Calculated properties

According to HSE06 on r2SCAN geometries, an O atom (bonded to 2 Ga at 1.79 to 1.83 Å) in a-InGaO (In:Ga = 1:2) (pristine, quenched model 6) (remark: such values missed their lab check; a learned potential made the glass) has a ¹⁷O C_Q of 5.71 MHz.

At the binary-encounter-Bethe (BEB) theory on G0W0 levels//ωB97X-D3(BJ) level, gaseous BF(NH2)2 (name: diaminofluoroborane) (remark: not checked against measurements) shows an electron-impact total ionization cross section (TICS) at 70 eV of 8.02 Å², an electron-impact total ionization cross section (TICS) at 100 eV of 8.11 Å², an electron-impact total ionization cross section (TICS) at 200 eV of 6.82 Å², an electron-impact total ionization cross section (TICS) at 500 eV of 4.20 Å² and an electron-impact total ionization cross section (TICS) at 1000 eV of 2.60 Å².

According to HSE, a Si atom (bonded to 3 O at 1.64 to 1.66 Å and 1 Si at 2.51 Å; 1.3 Å from the defect's centre; 3.7 Å into the amorphous SiO2 from the interface) at an O vacancy (charge 0; 4.5 Å into the amorphous SiO2 from the interface) in a stack of SiO2/Si0.5Ge0.5(001) strained to Si (remark: one small model of the interface; the alloy is an ordered stand-in) has a ground-state IAO charge of Si of 1.40 e.

At the r²SCAN level, an O atom (bonded to 1 In, 2 Ga and 1 Zn; 2.83 Å from the defect) at an O vacancy (charge +2; the missing O was bonded to 1 Ga and 3 Zn; nearest metals Zn at 1.7 Å, Ga at 2.3 Å, Ga at 2.6 Å, Zn at 2.8 Å and Zn at 2.8 Å) in amorphous In-Ga-Zn-O (In:Ga:Zn = 1:3:6) (remark: such values missed their lab check; a learned potential made the glass; includes a lasting rearrangement of the glass) shows a ¹⁷O C_Q of -1.91 MHz and an asymmetry parameter η of the electric field gradient tensor of 0.64.